Computed values

Crystal; Space group; Theory; Ca–neighbour distance averaged over the 2 closest atoms [Å]
orthorhombic SrCa₃As₂H₂; No. 69; GGA-PBEsol; 2.378